DFT results

1. KNa₂Au₃AsP (space group #160): r2SCANh enthalpy of mixing ΔH_mix from the R3̄m end members KNa₂Au₃As₂ and KNa₂Au₃P₂ 0.259 meV/atom